Computed values

Compound, Space group, System, Theory, Remark, Result
substitutional F at the O site in amorphous InGaZnO4 quenched at 3 K/ps, -, "at an O site originally bonded to Zn at 2.02 Å, In at 2.07 Å, Zn at 2.10 Å, In at 2.12 Å", hybrid DFT (HSE06), a learned potential made the glass; not checked against measurements; one site in one model, "reaction energy of filling the O vacancy (negative if favourable) (from ½F2, charge 0 when empty and +1 when filled, Fermi level at the conduction band minimum) -4.01 eV; reaction energy of filling the O vacancy (negative if favourable) (from ½F2, charge +2 when empty and +1 when filled, Fermi level at the conduction band minimum) -4.44 eV"
amorphous SiO2 surface bearing 4.1 OH groups per nm², -, "reaction O-H* + Hf(NMe2)4 → O-Hf(NMe2)3* + HNMe2 (Hf(NMe2)4 = tetrakis(dimethylamido)hafnium) at a full inhibitor layer of dichlorodimethylsilane (bound by SiMe2Cl2 + H* → SiC2H6Cl* + HCl; 2.8 per nm²), 1.45 nm² cell", r2SCAN+rVV10, not checked against measurements; one patch of a glass that a learned potential made; the slab has a lower form, reaction energy (from the separated reactants to the adsorbed products) -1.33 eV; reaction energy (from the separated reactants to the separated products) -0.91 eV
pristine ruthenium (0001) substrate, -, "surface Ru atom (bonded to H and 9 Ru; level with the adsorbate-free surface's top heavy atom; one of 2 alike) beside reacted HexSH (split into C6H13S (on Ru) and H (on Ru)), coverage 0.99 per nm²", PBEsol ΔSCF on r2SCAN+rVV10 geometries, "its lab check passed, but had no case like this; other products may be lower", "core-level Ru 3d5/2 binding energy (from the Fermi level, calibrated to one measured line) 279.68 eV; core-level Ru 3d5/2 binding-energy shift (relative to the substrate's own line) -0.32 eV"
monoclinic HfO2, P21/c, "As on O's site, on the O site with 4 Hf neighbours at a mean 2.20 Å, net spin 0 μB at charge +3 and 1 μB at charge +2, in a metastable form at charge +2", DFT (r2SCAN), it has rearranged away from the named sites; one charge is never the lowest (negative U); from an extrapolated curve; such values missed their lab check, "relaxation energy (charge +2, from the geometry of charge +3) 1.50 eV; Huang Rhys factor (charge +2, from the geometry of charge +3) 54"